DFT results

## Ta₁₀PdPt in C2/m
HSE results
computed energy band gap: 0.00 eV

## Sr₃PtO₄ in I4/mmm, same cell size and shape as Ba₃PtO₄
MVS results
computed energy band gap: 2.43 eV

## Ir2In2B in Immm, at 4.5 GPa
HSE12 results
computed energy band gap: 0.00 eV

## Cd₅ZnS₄Te₂ in Cm
r²SCAN results
computed energy band gap: 0.88 eV